{"compound": "CoCu2Al3", "space_group": "P4/mmm", "method": "DFT-PBEsol", "unit cell dimension a [Å]": 2.903, "unit cell dimension c [Å]": 8.735}
{"compound": "iron palladium", "space_group": "R-3m", "system": "(10-10) facet, 5.4 Å slab", "method": "DFT-PBEsol", "surface energy per unit area [J/m^2]": 2.01}